Computed values

With HSE06 + SOC, we obtain for n-type conduction in rhombohedral TlLuS2 (R-3m, no. 166) a Seebeck coefficient α for a doping density of 1e+18/cm³ at 600 K of -646 μV/K, a Seebeck coefficient α for a doping density of 1e+19/cm³ at 600 K of -448 μV/K, a Seebeck coefficient α for a doping density of 1e+20/cm³ at 600 K of -254 μV/K and a Seebeck coefficient α for a doping density of 1e+21/cm³ at 600 K of -91 μV/K.